Calculations on gaseous SbF2 (name: antimony difluoride) with ωB97M-V//ωB97X-D3(BJ) yield a Sb 5p share of the orbital emptied by vertical ionization of 86 %, a F 2p share of the orbital emptied by vertical ionization of 11 % and a root-mean-square radius of the orbital emptied by vertical ionization of 1.6 Å. Calculations on gaseous SbH2(OMe) (name: dihydrido(methoxo)antimony) with ωB97M-V//ωB97X-D3(BJ) yield a Sb 5p share of the orbital emptied by vertical ionization of 60 %, a Sb 5s share of the orbital emptied by vertical ionization of 17 %, a H 1s share of the orbital emptied by vertical ionization of 16 % and a root-mean-square radius of the orbital emptied by vertical ionization of 1.7 Å. Calculations on gaseous SbMe2(iPr) (name: isopropyldimethylantimony) with ωB97M-V//ωB97X-D3(BJ) yield a Sb 5p share of the orbital emptied by vertical ionization of 57 %, a C 2p share of the orbital emptied by vertical ionization of 19 %, a Sb 5s share of the orbital emptied by vertical ionization of 13 %, a H 1s share of the orbital emptied by vertical ionization of 9 % and a root-mean-square radius of the orbital emptied by vertical ionization of 1.9 Å. With ωB97M-V//ωB97X-D3(BJ), we obtain for gaseous SbF (name: antimony monofluoride) a Sb 5p share of the orbital emptied by vertical ionization of 92 %, a F 2p share of the orbital emptied by vertical ionization of 6 % and a root-mean-square radius of the orbital emptied by vertical ionization of 1.6 Å. With ωB97M-V//ωB97X-D3(BJ), we obtain for gaseous SbMe3 (name: trimethylantimony) a Sb 5p share of the orbital emptied by vertical ionization of 58 %, a C 2p share of the orbital emptied by vertical ionization of 16 %, a Sb 5s share of the orbital emptied by vertical ionization of 16 %, a H 1s share of the orbital emptied by vertical ionization of 7 % and a root-mean-square radius of the orbital emptied by vertical ionization of 1.9 Å. Calculations on gaseous Sb(vinyl)2 (name: divinylantimony) with ωB97M-V//ωB97X-D3(BJ) yield a Sb 5p share of the orbital emptied by vertical ionization of 78 %, a C 2p share of the orbital emptied by vertical ionization of 22 % and a root-mean-square radius of the orbital emptied by vertical ionization of 2.1 Å.